crystal; case; theory; remark; result
coplanar O_Se–V_Se defect pair in 2D 2H-MoSe2 (free-standing monolayer); -; HSE; "a lower bound, as the guest's own compounds aren't counted; not checked against measurements"; "neutral-state formation energy, Mo-rich, relative to O2 gas for O -0.62 eV; neutral-state formation energy, Se-rich, relative to O2 gas for O 1.69 eV"
bcc Mo with interstitial C at its asymmetric 48.9° Σ51 grain boundary (1 -4 0)/(-10 -2 7); ML-potential energy ranking 37 of 123 (1 = lowest energy), solute loading 0.81 atoms per nm²; RPBE; "not checked against measurements; the solute changed the boundary's structure"; energy change on moving the solute from its most stable site in bulk Mo to this site (negative if bound) -1.26 eV